Within DFT (LDA), In4Bi in P-3m1 (remark: doubtful: it includes the strain energy of another functional's geometry) is found to have a formation energy of 0.03 eV/atom.
rhombohedral Zn$_4$Mg$_3$Se$_7$ in R3m, No. 160 was studied in DFT (LDA) (remark: doubtful: it includes the strain energy of another functional's geometry), where its formation energy equals -0.87 eV/atom.
Within rSCAN, trigonal Bi$_2$MgO$_6$ in P$\bar{3}$1m, No. 162 is found to have a formation energy of -1.33 eV/atom.
Within vdW-DF, monoclinic Cu$_7$Hg$_3$ in C2/m, No. 12 (remark: doubtful: it includes the strain energy of another functional's geometry) is found to have a formation energy of 0.00 eV/atom.
rhombohedral SnZn$_4$S$_5$ in R$\bar{3}$m, No. 166 was studied in MACE-MPA-0 (machine-learned potential), where its formation energy equals -0.46 eV/atom.
hexagonal BiIn$_2$Ni$_3$ in P6/mmm, No. 191 (P6/mmm ordering, 33% unlike pairs) was studied in MACE-MPA-0 (machine-learned potential), where its formation energy equals -0.07 eV/atom.
Within DFT (LDA), rhombohedral Cd$_3$HgTeSe$_3$ in R3m, No. 160 is found to have a formation energy of -0.41 eV/atom.
tetragonal IrFeNd$_2$O$_6$ in P4/mmm, No. 123 was studied in DFT-PBEsol, where its formation energy equals -2.03 eV/atom.
Within DFT-HSE06, orthorhombic AlNb$_3$Hf$_2$N$_6$ in Amm2, No. 38 is found to have a formation energy of -1.23 eV/atom.
Within DFT-PBEsol, EuNiGe3 in I4mm is found to have a formation energy of -0.62 eV/atom.
Within DFT-PBEsol, monoclinic Fe$_4$CrV$_3$Ta$_4$ in P2/m, No. 10 is found to have a formation energy of -0.23 eV/atom.
Within DFT-PBEsol, tetragonal ZnPbS$_2$ in P4/mmm, No. 123 is found to have a formation energy of -0.35 eV/atom.
Within DFT-PBEsol, tetragonal NiCuRu$_4$Ta$_2$ in P4/mmm, No. 123 is found to have a formation energy of -0.19 eV/atom.
Within PBEsol+D3, monoclinic magnesium germanium nitride in Cm, No. 8 (remark: doubtful: it includes the strain energy of another functional's geometry) is found to have a formation energy of -0.66 eV/atom.
tetragonal NiZrGe$_4$ in P4/mmm, No. 123 was studied in DFT (LDA) (remark: doubtful: it includes the strain energy of another functional's geometry), where its formation energy equals -0.32 eV/atom.
Within r2SCAN+SOC, La2Pd4As3Sb in P-4m2 is found to have a formation energy of -0.97 eV/atom.